DFT results

trigonal HfZrS4 in P-3m1, trigonal, uniaxially strained by -0.8% along [1-100] by PBE+D3(BJ) => static dielectric constant κ 33.8
tetragonal zirconia in P42/nmc, tetragonal, at 6 gigapascals by DFT-PBEsol => static dielectric constant κ 36.9 [experiment: ZrO2 (tetragonal, P42/nmc) at ambient pressure: static permittivity = 26 (ceramic, 298 K, at 100 kHz)]
monoclinic Si2CO6 in C2, monoclinic by DFT (LDA) => static dielectric constant κ 5.6
tetragonal PbSi2N4 in I-42d, tetragonal, constrained to the GeSi2N4 lattice by DFT-PBE => static dielectric constant κ 21.9
NaBiTi2O6 in R3, +0.8% uniaxial strain along [0001] by DFT-PBEsol => static dielectric constant κ 71.3 [experiment: unstrained Bi0.5Na0.5TiO3 (alloy, rhombohedral perovskite, R3c): static permittivity = 525 (ceramic, at 1 MHz)]
vacancy-ordered double perovskite cesium hexachloroplatinate by DFT-PBEsol => static dielectric constant κ 5.6
β-silicon carbide, biaxial ε∥ = +2%, (001) plane by DFT-PBEsol => static dielectric constant κ 10.6 [experiment: unstrained SiC (zincblende, F-43m): static permittivity = 9.72 (low frequency)]
rhombohedral NaNCO in R3m, rhombohedral by DFT-r2SCAN => static dielectric constant κ 4.1
wurtzite aluminum nitride, at 3 gigapascals by r2SCAN+D4 => static dielectric constant κ 8.0 [experiment: AlN (wurtzite, P63mc) at ambient pressure: static permittivity = 9.14 (average)]
cubic gallium phosphide by PBE+D3(BJ) => static dielectric constant κ 12.5 [experiment: static permittivity = 11.1 (cubic)]
orthorhombic zirconium titanate in P21212, orthorhombic, biaxial ε∥ = -1.5%, (010) plane by DFT-PBE (remark: doubtful) => static dielectric constant κ 92.7 [experiment: unstrained ZrTiO4 (disordered (high-temperature form), Pbcn): static permittivity = 43.8 (ceramic, at 8.2 GHz, 96% dense, quenched, cation-disordered)]
orthorhombic Pb3ZrTi2O9 in Pmm2, orthorhombic by DFT-PBEsol => static dielectric constant κ 108.6
ice VIII (water) in I41/amd, tetragonal by PBE+D3(BJ) => static dielectric constant κ 4.5 [experiment: H2O (ice, P63/mmc): static permittivity = 94 (271 K)]
zinc-blende cadmium sulfide, at 4 gigapascals by DFT-PBEsol (remark: doubtful) => static dielectric constant κ 9.3 [experiment: CdS (P63mc) at ambient pressure: static permittivity = 8.9 (300 K)]
rhombohedral InScZnO4 in R3m, rhombohedral by DFT-PBEsol => static dielectric constant κ 13.6
Be2Zn3S4Se in R3m by DFT-PBEsol => static dielectric constant κ 8.7